According to vdW-DF-cx, the point defect $\mathrm{Zn_{Al}}$ (site 2 of 4) in Al$_{4}$Se$_{3}$S in P3m1 (substituted fraction x = 1/16) (remark: doubtful) has a total spin magnetic moment of the cell of 0.000 Bohr magnetons and a largest single-site spin moment (m$_{max}$) of 0.000 Bohr magnetons.
According to DFT (LDA), a neutral Si vacancy (site 1 of 2) in GeSi5N8 in I-4 (28-atom cell) has a total spin magnetic moment of the cell of 4 Bohr magnetons and a largest single-site spin moment (m$_{max}$) of 0.467 Bohr magnetons.
At the PBE+D3(BJ) level, the point defect $\mathrm{Zn_{Ga}}$ (site 1 of 2) in epsilon-GaTe (substituted fraction x = 1/16) (remark: doubtful: the moment doesn't fit the electron count, so bands are partly filled on this k-mesh) shows a total spin magnetic moment of the cell of 0.515 Bohr magnetons and a largest single-site spin moment (m$_{max}$) of 0.018 Bohr magnetons.
According to hybrid DFT (HSE06), Cd substituting for In in InGa2AsSb2 in I-4m2 (1 in 5) (remark: doubtful) has a total spin magnetic moment of the cell of 1.005 Bohr magnetons.
According to rSCAN, the point defect $\mathrm{Sb_{Si}}$ (site 2 of 2) in HfSiC$_{2}$ in P3m1 (substituted fraction x = 1/8) has a total spin magnetic moment of the cell of 1 Bohr magnetons and a largest single-site spin moment (m$_{max}$) of 0.087 Bohr magnetons.
According to vdW-DF, the point defect $\mathrm{V_{K}}^{0}$ in KLaTi$_{2}$O$_{6}$ in P4/mmm (40-atom simulation cell) (remark: doubtful) has a total spin magnetic moment of the cell of 0.000 Bohr magnetons and a largest single-site spin moment (m$_{max}$) of 0.000 Bohr magnetons.
At the DFT-PBE level, the point defect $\mathrm{C_{N}}$ (next to 2 Ge and 1 Si) in GeSiN$_{2}$O in Cm (substituted fraction x = 1/12) shows a total spin magnetic moment of the cell of 1 Bohr magnetons and a largest single-site spin moment (m$_{max}$) of 0.431 Bohr magnetons.
At the DFT (r2SCAN) level, Fe substituting for Co in CoF2 in P42/mnm (under -1.6% of biaxial strain in the (001) plane, 1 in 8) shows a total spin magnetic moment of the cell of 25 Bohr magnetons and a largest single-site spin moment (m$_{max}$) of 3.409 Bohr magnetons.
According to hybrid DFT (HSE06), the point defect $\mathrm{Ga_{Sn}}$ in rhombohedral K$_{2}$Sn$_{2}$O$_{3}$ (substituted fraction x = 1/8) (remark: doubtful) has a total spin magnetic moment of the cell of 1 Bohr magnetons.
At the optB88-vdW level, the point defect $\mathrm{Cl_{Te}}$ (site 3 of 4) in MoTe$_{4}$Br in P-1 (substituted fraction x = 1/16) (remark: doubtful) shows a total spin magnetic moment of the cell of 0.998 Bohr magnetons.
At the DFT-PBE level, I substituting for S in a sheet of GaS (1 in 18) (remark: doubtful: the moment doesn't fit the electron count, so bands are partly filled on this k-mesh) shows a total spin magnetic moment of the cell of 0.500 Bohr magnetons and a largest single-site spin moment (m$_{max}$) of 0.012 Bohr magnetons.
At the DFT (r2SCAN) level, the point defect $\mathrm{V_{N}}^{0}$ (next to 3 Al and 1 Ga) in Ga$_{2}$AlN$_{3}$ in P6$_{3}$mc (48-atom simulation cell) (remark: doubtful: the moment doesn't fit the electron count, so bands are partly filled on this k-mesh) shows a total spin magnetic moment of the cell of 0.532 Bohr magnetons and a largest single-site spin moment (m$_{max}$) of 0.014 Bohr magnetons.
According to SCAN, a neutral As vacancy (next to 3 Ga and 1 In) in InGaPAs in P3m1 (32-atom cell) (remark: doubtful) has a total spin magnetic moment of the cell of 0.433 Bohr magnetons and a largest single-site spin moment (m$_{max}$) of 0.036 Bohr magnetons.
At the revPBE level, the point defect $\mathrm{Bi_{Ti}}$ in BaSrTiZrO$_{6}$ in F-43m (substituted fraction x = 1/4) (remark: doubtful) shows a total spin magnetic moment of the cell of 0.407 Bohr magnetons and a largest single-site spin moment (m$_{max}$) of 0.055 Bohr magnetons.
At the DFT-PBE level, the point defect $\mathrm{H_{i}}^{0}$ in GaAlP$_{2}$ in P-4m2 (32-atom simulation cell) (remark: doubtful: the moment doesn't fit the electron count, so bands are partly filled on this k-mesh) shows a total spin magnetic moment of the cell of 0.852 Bohr magnetons and a largest single-site spin moment (m$_{max}$) of 0.031 Bohr magnetons.
At the DFT (r2SCAN) level, P substituting for O in SrCaO2 in R-3m (1 in 14) shows a total spin magnetic moment of the cell of 0.999 Bohr magnetons and a largest single-site spin moment (m$_{max}$) of 0.338 Bohr magnetons.
According to r2SCAN+rVV10, the point defect $\mathrm{V_{O}}^{0}$ (site 1 of 6) in WMoO$_{6}$ in Pm (32-atom simulation cell) (remark: doubtful) has a total spin magnetic moment of the cell of 0.222 Bohr magnetons and a largest single-site spin moment (m$_{max}$) of 0.103 Bohr magnetons.
According to AM05, the point defect $\mathrm{P_{O}}$ (site 1 of 2) in YSi$_{2}$NbO$_{8}$ in I-4 (substituted fraction x = 1/16) has a total spin magnetic moment of the cell of 1 Bohr magnetons and a largest single-site spin moment (m$_{max}$) of 0.593 Bohr magnetons.
At the DFT-PBEsol level, the point defect $\mathrm{Li_{i}}^{0}$ in Li$_{3}$N in P6/mmm (32-atom simulation cell) (remark: doubtful) shows a total spin magnetic moment of the cell of 0.333 Bohr magnetons and a largest single-site spin moment (m$_{max}$) of 0.006 Bohr magnetons.
At the DFT-PBEsol level, the point defect $\mathrm{V_{In}}^{0}$ (site 1 of 2) in ScInN$_{2}$ in P2/m (24-atom simulation cell) shows a total spin magnetic moment of the cell of 1.046 Bohr magnetons and a largest single-site spin moment (m$_{max}$) of 0.189 Bohr magnetons.
According to MS2, the point defect $\mathrm{H_{i}}^{0}$ in CaGa$_{2}$P$_{2}$ in P6$_{3}$/mmc (30-atom simulation cell) (remark: doubtful) has a total spin magnetic moment of the cell of 0.404 Bohr magnetons and a largest single-site spin moment (m$_{max}$) of 0.029 Bohr magnetons.
At the revTPSS level, the point defect $\mathrm{P_{S}}$ (6-fold site) in a sheet of GeBi$_{2}$S$_{2}$Te$_{2}$ (substituted fraction x = 1/8) (remark: doubtful: the moment doesn't fit the electron count, so bands are partly filled on this k-mesh) shows a total spin magnetic moment of the cell of 0.777 Bohr magnetons and a largest single-site spin moment (m$_{max}$) of 0.058 Bohr magnetons.
According to RPBE+D3, the point defect $\mathrm{V_{N}}^{0}$ (site 3 of 3) in GaAl$_{5}$N$_{6}$ in P31m (36-atom simulation cell) has a total spin magnetic moment of the cell of 1 Bohr magnetons and a largest single-site spin moment (m$_{max}$) of 0.144 Bohr magnetons.
At the DFT-PBEsol level, the point defect $\mathrm{Mo_{Ta}}$ in Ta$_{2}$O$_{5}$ in Cmmm (substituted fraction x = 1/8) shows a total spin magnetic moment of the cell of 1 Bohr magnetons.